Simulation summary

[r2SCAN] Ta₃Cr₅ (Cmmm, #65): DOS near EF (about ±0.2 eV) = 0.707 states/eV per atom
[AK13] C₂₀H₈O₂ (P2₁/c, #14): calculated band-gap energy = 2.1 eV
[PET-MAD-S 1.6 (machine-learned potential)] La₃S₄ (R3̄m, #166) (remark: doubtful: it includes the strain energy of another functional's geometry): formation energy per atom = -2.4 eV/atom [expt.: La3S4 (I-43d): formation enthalpy = -401 kcal/mol, or -2.48 eV/atom (298 K)]
[r2SCAN] PdAu5Ni4 (Cmmm): DOS near EF (about ±0.2 eV) = 0.952 states/eV per atom, spin polarization P close to the Fermi level = -66.57 %, Voigt–Reuss–Hill shear modulus = 31.47 GPa, Hill-averaged Young's modulus = 88.88 GPa, largest on-site spin moment = 0.711 μB, Voigt-Reuss-Hill Poisson ratio ν_VRH = 0.412